Simulation summary

- tetragonal Ga₂GeSe (I4̄2d): r2SCAN+rVV10 formation energy from the elements -0.34 eV per atom
- orthorhombic V₂RuPt (Cmmm): DFT-r2SCAN formation energy from the elements -0.46 eV per atom